We ran DFT-PBEsol on Ge$_8$Mg$_8$N$_{15}$S (space group No. 1) and found that its calculated width of the largest electronic gap close to E$_F$ is 2.439 eV and its calculated ε(lowest unoccupied) − ε(highest occupied) is 0.000 eV.

We ran HSE06@PBE on C$_6$GeSi$_5$ (space group No. 156) and found that its calculated width of the largest electronic gap close to E$_F$ is 2.592 eV and its calculated ε(lowest unoccupied) − ε(highest occupied) is 2.592 eV.

When neutral $\mathrm{V_{Sn}}$ in C$_4$Si$_3$Sn (space group No. 215) (supercell of 64 atoms) is calculated with DFT-r2SCAN, the calculated width of the largest electronic gap close to E$_F$ is 0.898 eV and the calculated ε(lowest unoccupied) − ε(highest occupied) is 0.000 eV.

We ran DFT-PBE on neutral $\mathrm{V_{Sn}}$ in GeO$_4$Sn (space group No. 65) (supercell of 24 atoms) (remark: doubtful) and found that its calculated width of the largest electronic gap close to E$_F$ is 0.896 eV.

We ran DFT-HSE06 on neutral $\mathrm{V_{Mg}}$ in MgO (supercell of 54 atoms) and found that its calculated width of the largest electronic gap close to E$_F$ is 6.000 eV, its calculated ε(lowest unoccupied) − ε(highest occupied) is 0.000 eV, its total spin moment per cell is 2 Bohr magnetons and its largest local spin magnetic moment μ$_{spin}$ is 0.239 Bohr magnetons. When undoped MgO (Fm-3m) is measured, the band gap is 8.0 eV (probably optical gap).

We ran DFT-r2SCAN on GeO$_8$Si$_2$Sn (space group No. 35) and found that its calculated width of the largest electronic gap close to E$_F$ is 3.194 eV and its calculated ε(lowest unoccupied) − ε(highest occupied) is 3.194 eV.

We ran PBE0 on TeZn (space group No. 119) (-1% biaxial strain in the (001) plane) and found that its calculated width of the largest electronic gap close to E$_F$ is 2.820 eV and its calculated ε(lowest unoccupied) − ε(highest occupied) is 2.820 eV. In the lab, unstrained TeZn (sphalerite, F-43m) shows a band gap of 2.2 eV.

We ran DFT-PBEsol on a sheet of BiSbSeTe2 and found that its calculated width of the largest electronic gap close to E$_F$ is 0.650 eV and its calculated ε(lowest unoccupied) − ε(highest occupied) is 0.650 eV.

We ran DFT-PBE on Cl$_2$O$_{16}$Pb$_6$Ti$_3$Zr$_3$ (space group No. 8) (middle dopant pair) and found that its calculated width of the largest electronic gap close to E$_F$ is 2.440 eV and its calculated ε(lowest unoccupied) − ε(highest occupied) is 0.000 eV.

When Se$_2$W (space group No. 194) (-3% biaxial strain in the (0001) plane) is calculated with PBE+D3(BJ), the calculated width of the largest electronic gap close to E$_F$ is 0.842 eV and the calculated ε(lowest unoccupied) − ε(highest occupied) is 0.842 eV. Measurements on unstrained Se2W (P63/mmc) find a band gap of 1.16 eV (single crystal, indirect, photocurrent spectroscopy).

We ran r²SCAN+rVV10 on neutral $\mathrm{Pb_{i}}$ in clausthalite (PbSe) (supercell of 32 atoms) and found that its calculated width of the largest electronic gap close to E$_F$ is 0.515 eV and its calculated ε(lowest unoccupied) − ε(highest occupied) is 0.000 eV. In the lab, undoped PbSe (cubic, Fm-3m) shows a band gap of 0.28 eV.

When beta-Ge$_3$N$_4$ is calculated with DFT-PBEsol, the calculated width of the largest electronic gap close to E$_F$ is 1.980 eV and the calculated ε(lowest unoccupied) − ε(highest occupied) is 1.980 eV.